First-principles data

We ran r²SCAN on r²SCAN+rVV10 geometries on a substrate-free HfO2 film with a thickness of 6 cation layers, cut parallel to the (100) plane of the polar Pca21 crystal (polar axis [001], H2O-covered surfaces (4 H2O/25 Å² each)) (remark: not checked against measurements) and found that its energy relative to the bulk monoclinic (P21/c) phase and free H2O at 0 K is -202.0 meV per cation and its energy of the crystal that it was cut from relative to the bulk monoclinic (P21/c) phase is 61.7 meV per cation.